[scalar-relativistic MP2] isolated neutral Y–Y diatomic system, lowest-lying state found, measured from the free-atom dissociation limit (remark: not checked against measurements): interaction energy (1 Å apart) = 205.5 eV, interaction energy (1.1 Å apart) = 136.6 eV, interaction energy (1.2 Å apart) = 91.24 eV, interaction energy (1.3 Å apart) = 60.63 eV, interaction energy (1.4 Å apart) = 40.43 eV, interaction energy (1.5 Å apart) = 26.88 eV
[scalar-relativistic Hartree-Fock] isolated Ne⁰–Na⁰ atom pair, lowest-lying state found, measured from the free-atom dissociation limit (remark: not checked against measurements): interaction energy (2.4 Å apart) = 0.213 eV, interaction energy (2.6 Å apart) = 0.161 eV, interaction energy (2.8 Å apart) = 0.124 eV
[scalar-relativistic MP2] an isolated pair of neutral Re atoms, lowest electronic state found, relative to the separate atoms (remark: not checked against measurements; lacks spin-orbit coupling, which matters here; less sure, as one determinant describes the pair poorly): interaction energy (1.2 Å apart) = 99.30 eV
[scalar-relativistic LDA] an isolated pair of neutral Cu and Hg atoms, lowest electronic state found, relative to the separate atoms (remark: not checked against measurements): interaction energy (2.4 Å apart) = -0.875 eV
[scalar-relativistic Hartree-Fock] isolated Ne⁰–Cs⁰ atom pair, lowest-lying state found, measured from the free-atom dissociation limit (remark: not checked against measurements): interaction energy (3.25 Å apart) = 0.099 eV
[scalar-relativistic PBE0] isolated Sc⁰–Tc⁰ atom pair, lowest-lying state found, measured from the free-atom dissociation limit (remark: not checked against measurements): interaction energy (0.25 Å apart) = 9414.8 eV, interaction energy (0.3 Å apart) = 6267.2 eV, interaction energy (0.35 Å apart) = 4242.5 eV, interaction energy (0.4 Å apart) = 2942.8 eV, interaction energy (0.45 Å apart) = 2113.5 eV, interaction energy (0.5 Å apart) = 1555.3 eV
[scalar-relativistic Hartree-Fock] isolated N⁰–Ne⁰ atom pair, lowest-lying state found, measured from the free-atom dissociation limit (remark: not checked against measurements): interaction energy (0.3 Å apart) = 769.6 eV, interaction energy (0.35 Å apart) = 540.0 eV, interaction energy (0.4 Å apart) = 382.9 eV, interaction energy (0.45 Å apart) = 274.9 eV, interaction energy (0.5 Å apart) = 199.6 eV, interaction energy (0.6 Å apart) = 108.5 eV
[scalar-relativistic PBE0] isolated Al⁰–Ca⁰ atom pair, lowest-lying state found, measured from the free-atom dissociation limit (remark: not checked against measurements): interaction energy (1 Å apart) = 79.27 eV, interaction energy (1.1 Å apart) = 53.64 eV, interaction energy (1.2 Å apart) = 36.07 eV, interaction energy (1.3 Å apart) = 24.62 eV, interaction energy (1.4 Å apart) = 17.19 eV, interaction energy (1.5 Å apart) = 12.30 eV
[scalar-relativistic MP2] isolated Ru⁰–La⁰ atom pair, lowest-lying state found, measured from the free-atom dissociation limit (remark: not checked against measurements): interaction energy (0.6 Å apart) = 1887.8 eV, interaction energy (0.7 Å apart) = 1085.8 eV, interaction energy (0.8 Å apart) = 661.0 eV, interaction energy (0.9 Å apart) = 413.7 eV, interaction energy (1 Å apart) = 253.6 eV, interaction energy (1.1 Å apart) = 153.8 eV
[scalar-relativistic MP2] isolated Be⁰–Ca⁰ atom pair, lowest-lying state found, measured from the free-atom dissociation limit (remark: not checked against measurements; less sure, as one determinant describes the pair poorly): interaction energy (1.2 Å apart) = 14.37 eV, interaction energy (1.3 Å apart) = 10.84 eV, interaction energy (1.4 Å apart) = 8.511 eV, interaction energy (1.5 Å apart) = 6.892 eV, interaction energy (1.6 Å apart) = 5.697 eV, interaction energy (1.8 Å apart) = 4.042 eV
[scalar-relativistic PBE0] isolated Pt⁰–Bi⁰ atom pair, lowest-lying state found, measured from the free-atom dissociation limit (remark: not checked against measurements): interaction energy (0.45 Å apart) = 8353.5 eV, interaction energy (0.5 Å apart) = 5824.4 eV, interaction energy (0.6 Å apart) = 3079.2 eV, interaction energy (0.7 Å apart) = 1749.0 eV, interaction energy (0.8 Å apart) = 1033.8 eV, interaction energy (0.9 Å apart) = 632.3 eV
[scalar-relativistic r2SCAN] isolated O⁰–Ir⁰ atom pair, lowest-lying state found, measured from the free-atom dissociation limit (remark: not checked against measurements): interaction energy (0.5 Å apart) = 914.3 eV, interaction energy (0.6 Å apart) = 494.9 eV, interaction energy (0.7 Å apart) = 270.7 eV
[scalar-relativistic CCSD(T)] isolated S⁰–Nb⁰ atom pair, lowest-lying state found, measured from the free-atom dissociation limit (remark: not checked against measurements): interaction energy (2 Å apart) = -5.178 eV
[scalar-relativistic CCSD(T)] isolated In⁰–Ba⁰ atom pair, lowest-lying state found, measured from the free-atom dissociation limit (remark: not checked against measurements): interaction energy (2.8 Å apart) = 0.099 eV
[scalar-relativistic MP2] isolated Ne⁰–Ru⁰ atom pair, lowest-lying state found, measured from the free-atom dissociation limit (remark: not checked against measurements): interaction energy (1.2 Å apart) = 28.69 eV, interaction energy (1.3 Å apart) = 18.58 eV, interaction energy (1.4 Å apart) = 12.16 eV, interaction energy (1.5 Å apart) = 8.120 eV, interaction energy (1.6 Å apart) = 5.346 eV, interaction energy (1.8 Å apart) = 2.651 eV
[scalar-relativistic r2SCAN] an isolated pair of neutral Sr and Cs atoms, lowest electronic state found, relative to the separate atoms (remark: not checked against measurements): interaction energy (0.35 Å apart) = 8154.4 eV, interaction energy (0.4 Å apart) = 5586.2 eV, interaction energy (0.45 Å apart) = 3991.7 eV, interaction energy (0.5 Å apart) = 2963.7 eV, interaction energy (0.6 Å apart) = 1728.8 eV, interaction energy (0.7 Å apart) = 1025.5 eV
[scalar-relativistic LDA] isolated He⁰–Cl⁰ atom pair, lowest-lying state found, measured from the free-atom dissociation limit (remark: not checked against measurements): interaction energy (0.6 Å apart) = 66.59 eV, interaction energy (0.7 Å apart) = 38.96 eV, interaction energy (0.8 Å apart) = 24.16 eV, interaction energy (0.9 Å apart) = 16.09 eV, interaction energy (1 Å apart) = 11.03 eV, interaction energy (1.1 Å apart) = 7.569 eV
[scalar-relativistic LDA] isolated Nb⁰–Mo⁰ atom pair, lowest-lying state found, measured from the free-atom dissociation limit (remark: not checked against measurements): interaction energy (0.7 Å apart) = 833.8 eV, interaction energy (0.8 Å apart) = 502.8 eV, interaction energy (0.9 Å apart) = 298.0 eV, interaction energy (1 Å apart) = 175.0 eV, interaction energy (1.1 Å apart) = 101.9 eV, interaction energy (1.2 Å apart) = 57.91 eV
[scalar-relativistic CCSD(T)] isolated Ca⁰–Ni⁰ atom pair, lowest-lying state found, measured from the free-atom dissociation limit (remark: not checked against measurements): interaction energy (1.1 Å apart) = 38.19 eV, interaction energy (1.2 Å apart) = 22.70 eV, interaction energy (1.3 Å apart) = 13.03 eV, interaction energy (1.4 Å apart) = 7.155 eV, interaction energy (1.5 Å apart) = 3.663 eV, interaction energy (1.6 Å apart) = 1.630 eV
[scalar-relativistic PBE0] isolated Sc⁰–Pb⁰ atom pair, lowest-lying state found, measured from the free-atom dissociation limit (remark: not checked against measurements; lacks spin-orbit coupling, which matters here): interaction energy (1.6 Å apart) = 18.47 eV, interaction energy (1.8 Å apart) = 7.784 eV, interaction energy (2 Å apart) = 2.763 eV, interaction energy (2.2 Å apart) = 0.469 eV, interaction energy (2.4 Å apart) = -0.829 eV, interaction energy (2.6 Å apart) = -1.466 eV
[scalar-relativistic r2SCAN] an isolated pair of neutral Mo and Pd atoms, lowest electronic state found, relative to the separate atoms (remark: not checked against measurements): interaction energy (2.2 Å apart) = -1.436 eV
[scalar-relativistic r2SCAN] isolated Ca⁰–Sn⁰ atom pair, lowest-lying state found, measured from the free-atom dissociation limit (remark: not checked against measurements): interaction energy (2 Å apart) = 3.509 eV, interaction energy (2.2 Å apart) = 1.077 eV, interaction energy (2.4 Å apart) = -0.428 eV, interaction energy (2.6 Å apart) = -1.290 eV
[scalar-relativistic CCSD(T)] an isolated pair of neutral Ni and Zr atoms, lowest electronic state found, relative to the separate atoms (remark: not checked against measurements): interaction energy (0.7 Å apart) = 538.4 eV, interaction energy (0.8 Å apart) = 299.2 eV, interaction energy (1.2 Å apart) = 36.68 eV, interaction energy (1.3 Å apart) = 21.10 eV, interaction energy (1.4 Å apart) = 11.46 eV, interaction energy (1.5 Å apart) = 5.568 eV
[scalar-relativistic MP2] isolated Kr⁰–Ag⁰ atom pair, lowest-lying state found, measured from the free-atom dissociation limit (remark: not checked against measurements): interaction energy (3 Å apart) = 0.075 eV
[scalar-relativistic LDA] isolated Mn⁰–Pt⁰ atom pair, lowest-lying state found, measured from the free-atom dissociation limit (remark: not checked against measurements): interaction energy (0.3 Å apart) = 10675.7 eV, interaction energy (0.35 Å apart) = 7078.9 eV, interaction energy (0.4 Å apart) = 4798.9 eV, interaction energy (0.45 Å apart) = 3358.3 eV, interaction energy (0.5 Å apart) = 2416.8 eV, interaction energy (0.6 Å apart) = 1310.4 eV
[scalar-relativistic Hartree-Fock] isolated Be⁰–Co⁰ atom pair, lowest-lying state found, measured from the free-atom dissociation limit (remark: not checked against measurements): interaction energy (0.8 Å apart) = 48.66 eV, interaction energy (0.9 Å apart) = 31.15 eV, interaction energy (1 Å apart) = 20.79 eV, interaction energy (1.1 Å apart) = 14.47 eV, interaction energy (1.2 Å apart) = 10.49 eV, interaction energy (1.3 Å apart) = 7.781 eV
[scalar-relativistic MP2] isolated As⁰–Tc⁰ atom pair, lowest-lying state found, measured from the free-atom dissociation limit (remark: not checked against measurements; less sure, as one determinant describes the pair poorly): interaction energy (1.2 Å apart) = 64.08 eV
[scalar-relativistic ωB97M-V] isolated Si⁰–Kr⁰ atom pair, lowest-lying state found, measured from the free-atom dissociation limit (remark: not checked against measurements): interaction energy (0.5 Å apart) = 1046.2 eV, interaction energy (0.6 Å apart) = 593.2 eV, interaction energy (0.7 Å apart) = 354.3 eV, interaction energy (0.8 Å apart) = 227.7 eV, interaction energy (0.9 Å apart) = 153.7 eV, interaction energy (1 Å apart) = 106.3 eV
[scalar-relativistic LDA] isolated C⁰–Y⁰ atom pair, lowest-lying state found, measured from the free-atom dissociation limit (remark: not checked against measurements): interaction energy (0.4 Å apart) = 963.3 eV, interaction energy (0.45 Å apart) = 696.7 eV, interaction energy (0.5 Å apart) = 516.7 eV, interaction energy (0.6 Å apart) = 300.8 eV, interaction energy (0.7 Å apart) = 180.4 eV, interaction energy (0.8 Å apart) = 106.8 eV
[scalar-relativistic r2SCAN] isolated Y⁰–La⁰ atom pair, lowest-lying state found, measured from the free-atom dissociation limit (remark: not checked against measurements): interaction energy (0.8 Å apart) = 621.7 eV, interaction energy (0.9 Å apart) = 398.8 eV, interaction energy (1 Å apart) = 265.0 eV
[scalar-relativistic LDA] isolated V⁰–Te⁰ atom pair, lowest-lying state found, measured from the free-atom dissociation limit (remark: not checked against measurements): interaction energy (2.2 Å apart) = -4.194 eV
[scalar-relativistic MP2] isolated Co⁰–Re⁰ atom pair, lowest-lying state found, measured from the free-atom dissociation limit (remark: not checked against measurements; lacks spin-orbit coupling, which matters here; less sure, as one determinant describes the pair poorly): interaction energy (2 Å apart) = 1.006 eV